Calculated properties

r2SCAN ΔSCF on r2SCAN+rVV10 geometries predicts that a surface Ru atom (bonded to O and 9 Ru, and to Cl of the adsorbate; 1.1 Å below the adsorbate-free surface's top heavy atom; one of 2 alike) beside reacted MoOCl4 (split into Cl3MoO (on O and Ru) and Cl (on Ru)) on Ru(0001), with a quarter layer of O in hcp hollows (2×2) (coverage 0.99 per nm²) (remark: its lab check passed, but had no case like this; other products may be lower) has a BE(Ru 3d5/2) relative to the Fermi edge with single-line experimental calibration of 280.15 eV, a XPS chemical shift of Ru 3d5/2 from the substrate component of 0.16 eV, a Ru 3d5/2 initial-state shift vs. the substrate line of 0.23 eV and a final-state term of ΔE_B(Ru 3d5/2) relative to the substrate peak of -0.07 eV.